First-principles data

Formula; Symmetry; Case; Method; Remark; Substitutional energy [eV]
Pt2NiGa; P4/mmm; Pd substituting for Pt, 1 in 16; DFT-r2SCAN; -; -0.5
Ti3NbGe8; No. 21; vanadium on the Nb site, 1 out of 4; DFT-PBEsol; -; 0.6
Ga2NP; No. 160; Al on the Ga site (next to 4 N), 1 out of 16; vdW-DF-cx; doubtful: it includes the strain energy of another functional's geometry; -1.5
Ge11Si; No. 5; As on the Ge site (site 1 of 6), 1 out of 44; DFT-HSE06; doubtful; 0.8
Ag2SnSbTe4; No. 10; Mn on the Sb site, 1 out of 4; SevenNet-0 (machine-learned potential); -; 0.1
Sc2Ru3Ni; No. 166; Mn on the Sc site, 1 out of 8; MACE-MPA-0 (machine-learned potential); -; 1.9
In4Ga2P3Sb3; No. 1; Ge on the In site (site 2 of 2), 1 out of 8; MS-B86bl; doubtful: it includes the strain energy of another functional's geometry; 0.9
Ti4AuZnC2; No. 187; Si on the C site, 1 out of 8; MACE-MPA-0 (machine-learned potential); -; 3.1